DFT results

rhombohedral LiCu3Tc6Te3S8 (No. 167) / r2SCAN with the gap of HSE06, with independent particles / highest principal refractive index n_max (1310 nm) 3.55
tetragonal GaAl4Sb5 (No. 82) / r2SCAN with the gap of HSE06, with independent particles / highest principal refractive index n_max (1310 nm) 3.35
chalcopyrite GaAlAs2 / r2SCAN with the gap of HSE06, with independent particles / highest principal refractive index n_max (1310 nm) 3.11
sulvanite-type copper tantalum telluride / r2SCAN with the gap of HSE06, with independent particles / highest principal refractive index n_max (1310 nm) 3.05